Calculated properties

| Compound | Case | Method | Remark | Mean defect-induced phonon scattering rate at 2 THz [ns⁻¹] | Mean defect-induced phonon scattering rate at 3 THz [ns⁻¹] | Mean defect-induced phonon scattering rate at 4 THz [ns⁻¹] | Mean defect-induced phonon scattering rate at 6 THz [ns⁻¹] | Mean defect-induced phonon scattering rate at 8 THz [ns⁻¹] | Mean defect-induced phonon scattering rate at 12 THz [ns⁻¹] |
|---|---|---|---|---|---|---|---|---|---|
| 4H-carborundum | magnesium at the silicon position (MgSi), 4H, Si(k) site, q = -2, defect concentration 1×10²⁰ cm⁻³, free-carrier scattering neglected | r²SCAN + T-matrix and Boltzmann transport | this method missed its lab check on dopants that give free carriers; the defect's scattering is probably a little low | 0.077 | 0.38 | 1.3 | 13 | 120 | 59 |